According to r²SCAN, CaY₂AgAu₂Al₃ (Amm2) has an imaginary part of the interband dielectric function at 0.5 eV of 52, an imaginary part of the interband dielectric function at 0.75 eV of 34, an imaginary part of the interband dielectric function at 1 eV of 26, an imaginary part of the interband dielectric function at 1.25 eV of 25, an imaginary part of the interband dielectric function at 1.5 eV of 26 and an imaginary part of the interband dielectric function at 2 eV of 16.
At the r²SCAN level, Zr₄AuC₂S (P6̄m2) shows an imaginary part of the interband dielectric function at 0.5 eV of 52, an imaginary part of the interband dielectric function at 0.75 eV of 35, an imaginary part of the interband dielectric function at 1 eV of 38, an imaginary part of the interband dielectric function at 1.25 eV of 35, an imaginary part of the interband dielectric function at 1.5 eV of 20 and an imaginary part of the interband dielectric function at 2 eV of 12.
At the r²SCAN level, HfNbNi₂Si₄ (P4mm) shows an imaginary part of the interband dielectric function at 0.5 eV of 58, an imaginary part of the interband dielectric function at 0.75 eV of 57, an imaginary part of the interband dielectric function at 1 eV of 38, an imaginary part of the interband dielectric function at 1.25 eV of 27, an imaginary part of the interband dielectric function at 1.5 eV of 22 and an imaginary part of the interband dielectric function at 2 eV of 24.
At the r²SCAN level, Ca₃Mg₂Au₂P₄ (P3̄m1) shows an imaginary part of the interband dielectric function at 3 eV of 10 and an imaginary part of the interband dielectric function at 5 eV of 11.
According to r²SCAN, PtAu (Cmmm) has an imaginary part of the interband dielectric function at 3 eV of 9.0 and an imaginary part of the interband dielectric function at 5 eV of 5.9.
At the r²SCAN level, Ba₂InSn₆ (P3̄m1) shows an imaginary part of the interband dielectric function at 0.5 eV of 92, an imaginary part of the interband dielectric function at 0.75 eV of 50, an imaginary part of the interband dielectric function at 1 eV of 30, an imaginary part of the interband dielectric function at 1.25 eV of 26, an imaginary part of the interband dielectric function at 1.5 eV of 25 and an imaginary part of the interband dielectric function at 2 eV of 20.
According to r²SCAN, Mg₈Pt (I4/mmm) has an imaginary part of the interband dielectric function at 3 eV of 5.1 and an imaginary part of the interband dielectric function at 5 eV of 1.7.
At the r²SCAN level, Ni6GeSi (P4/mmm) shows an imaginary part of the interband dielectric function at 3 eV of 9.5 and an imaginary part of the interband dielectric function at 5 eV of 8.0.
According to r²SCAN, YNi₄Ga₆ (P6̄m2) has an imaginary part of the interband dielectric function at 3 eV of 13 and an imaginary part of the interband dielectric function at 5 eV of 9.7.
According to r²SCAN, CaYPtAu (Amm2) has an imaginary part of the interband dielectric function at 0.5 eV of 42, an imaginary part of the interband dielectric function at 0.75 eV of 44, an imaginary part of the interband dielectric function at 1 eV of 32, an imaginary part of the interband dielectric function at 1.25 eV of 27, an imaginary part of the interband dielectric function at 1.5 eV of 16 and an imaginary part of the interband dielectric function at 2 eV of 8.8.
According to r²SCAN, La₂Pd₃Al₅ (Ibam) has an imaginary part of the interband dielectric function at 3 eV of 10 and an imaginary part of the interband dielectric function at 5 eV of 8.1.
According to r²SCAN, LaNi₄Cu (P6̄m2) has an imaginary part of the interband dielectric function at 3 eV of 12 and an imaginary part of the interband dielectric function at 5 eV of 7.3.